crystal & case & method & remark & result \\
\hline
2H-MoS2 (P63/mmc) with Te on 1% of the S sites (3.7×10²⁰ cm⁻³) & bulk layered crystal, periodic array of neutral dopants, at the undoped r2SCAN+rVV10 lattice, no spin-orbit coupling & LAK on r2SCAN+rVV10 geometries & not checked against measurements & relative conduction band velocity at E$_F$ assuming one electron per dopant (doped over undoped, with the dopant-array band-folding correction) 1.02; fraction of spectral weight remaining in the unfolded conduction band at the one-electron-per-dopant filling level 98 %; tellurium admixture in the conduction band at the level reached if each dopant gave one electron 0.7 %; host CB weight on the substitution site before doping (at E$_F$ for one electron per dopant) 0.3 % \\
Cd-doped 4H-SiC (P6₃mc, 1.3×10²¹ cm⁻³, 2.78% of C sites substituted) & uncharged dopants in a regular array, each on a hexagonal site next to 4 silicon atoms, r2SCAN lattice as before doping, 3m symmetry at the dopant, SOC ignored & HSE06 on r2SCAN geometries & not checked against measurements; another form is close in energy, and other methods may prefer it & band velocity relative to the undoped band's, corrected for the dopant array's band folding, valence band, at the level one hole per dopant would reach 0.91; spectral weight kept by the valence band after unfolding, at the nominal E$_F$ for one hole per dopant 77 %; Cd orbital weight in the valence band at E$_F$ for one hole per dopant 0.3 %; pristine-crystal projected weight of the VB on the substituted atom at the level one hole per dopant would reach 2.1 % \\
heavily doped InP (F-43m) with 3.12% substitution of P by N ([N] = 6.1×10²⁰ cm⁻³) & ordered neutral dopants, r2SCAN+rVV10 lattice parameters of the pristine host, spin-orbit coupling neglected & r²SCAN & not checked against measurements & relative conduction band velocity at E$_F$ assuming one electron per dopant (doped over undoped, with the dopant-array band-folding correction) 0.96; fraction of spectral weight remaining in the unfolded conduction band at the one-electron-per-dopant filling level 91 %; nitrogen admixture in the conduction band at the level reached if each dopant gave one electron 1.6 %; host CB weight on the substitution site before doping (at E$_F$ for one electron per dopant) 1.1 % \\
GaN:Cl (P63mc, [Cl] = 2.7×10²¹ cm⁻³, 6.25% of N sites) & neutral dopants in a periodic supercell, undoped r2SCAN lattice parameters, without SOC & HSE06 on r2SCAN geometries & not checked against measurements; the structure may be peculiar to so small a cell & relative conduction band velocity at E$_F$ assuming one electron per dopant (doped over undoped, with the dopant-array band-folding correction) 0.96; fraction of spectral weight remaining in the unfolded conduction band at the one-electron-per-dopant filling level 81 %; chlorine admixture in the conduction band at the level reached if each dopant gave one electron 3.7 %; host CB weight on the substitution site before doping (at E$_F$ for one electron per dopant) 4.1 % \\
B-substituted InGaZnO$_4$ (R3m, 25% of the Zn sublattice, 3.1×10²¹ cm⁻³) & crystal with separate Ga and Zn layers, neutral dopants in a periodic supercell, undoped r2SCAN lattice parameters, C$_s$ site symmetry, without SOC & HSE06 on r2SCAN geometries & not checked against measurements; the host is distorted throughout the cell; another form is close in energy, and other methods may prefer it & band velocity at the Fermi surface normalized to the undoped band's (corrected for the dopant array's band folding) 1; spectral weight retained by the unfolded band at E$_F$ 86 %; B character of the band at the Fermi surface 0.6 %; contribution of the replaced host atom to the band at the Fermi surface before doping 2.0 % \\
S-site-doped 2H-WS$_2$ (P63/mmc) with an atomic ratio Se/(S + Se) of 2.08% (7.7×10²⁰ cm⁻³) & layered bulk, neutral dopants in a periodic supercell, undoped r2SCAN+rVV10 lattice parameters, without SOC & TASK on r2SCAN+rVV10 geometries & not checked against measurements & relative conduction band velocity at E$_F$ assuming one electron per dopant (doped over undoped, with the dopant-array band-folding correction) 1; fraction of spectral weight remaining in the unfolded conduction band at the one-electron-per-dopant filling level 97 %; selenium admixture in the conduction band at the level reached if each dopant gave one electron 0.7 %; host CB weight on the substitution site before doping (at E$_F$ for one electron per dopant) 0.5 % \\
Mo-site-doped 2H-MoTe$_2$ (P63/mmc) with an atomic ratio Nb/(Mo + Nb) of 4.17% (5.4×10²⁰ cm⁻³) & layered bulk, neutral dopants in a periodic supercell, undoped r2SCAN+rVV10 lattice parameters, without SOC & r2SCAN on r2SCAN+rVV10 geometries & not checked against measurements & band velocity at the Fermi surface normalized to the undoped band's (corrected for the dopant array's band folding) 0.95; spectral weight retained by the unfolded band at E$_F$ 83 %; Nb character of the band at the Fermi surface 5.1 %; contribution of the replaced host atom to the band at the Fermi surface before doping 2.9 % \\
Te-site-doped 2H-MoTe$_2$ (P63/mmc) with an atomic ratio O/(Te + O) of 1% (2.6×10²⁰ cm⁻³) & layered bulk, neutral dopants in a periodic supercell, undoped r2SCAN+rVV10 lattice parameters, without SOC & LAK on r2SCAN+rVV10 geometries & not checked against measurements & relative conduction band velocity at E$_F$ assuming one electron per dopant (doped over undoped, with the dopant-array band-folding correction) 0.94; fraction of spectral weight remaining in the unfolded conduction band at the one-electron-per-dopant filling level 96 %; oxygen admixture in the conduction band at the level reached if each dopant gave one electron 0.7 %; host CB weight on the substitution site before doping (at E$_F$ for one electron per dopant) 0.2 % \\